DFT results

* tetragonal double perovskite Sr<sub>2</sub>ZnWO<sub>6</sub> (112): r2SCAN specific surface energy 1.09 J m-2